First-principles data

Si-I, substitutional Pt dopant, charge +1, spin 1/2, about C3v symmetry, nucleus: Pt with 4 Si at 2.36 to 2.37 Å, part of the defect, 2.37 Å from the atom with the most spin
functional: DD-PBE0 on HSE06 geometries
remark: transition-metal guests' couplings missed their lab check; much of the isotropic part may be the PAW potential's error; the orbital term is left out, and may be large
A_iso(¹⁹⁵Pt): -165 MHz